Computed values

La3Os4Ir2 [P-3m1] by r²SCAN+rVV10 → magnetic moment 0.0 μ_B/atom